Calculated properties

HSE06 predicts that CuFr5O2Po (P4/mmm) has a calculated smallest direct gap of 1.314 eV.
HSE06 predicts that InGa7P8 (R3m) has a calculated smallest direct gap of 2.027 eV.
RS-DDH predicts that AlLuO8Ta2 (P2/m) (cell parameters taken from ScAlTa2O8) has a calculated smallest direct gap of 4.471 eV.
r2SCAN+rVV10 gives germanium dioxide (GeO2) (I4/m) a calculated smallest direct gap of 3.836 eV. In experiments on GeO2 (rutile, P42/mnm), the band gap is 4.6 eV.
SCAN0 predicts that Ga2Li2Se3Te (C2) has a calculated smallest direct gap of 3.786 eV.
DD-RSH-CAM predicts that Br5ITl2Zr (I4mm) has a calculated smallest direct gap of 4.463 eV.
RS-DDH predicts that Al2GaSb3 (P3m1) (P = 6 GPa) has a calculated smallest direct gap of 1.376 eV.
HSE06 predicts that Al2WO6 (P-31m) (-3.6% biaxial strain in the (0001) plane, other dimensions held) has a calculated smallest direct gap of 4.594 eV.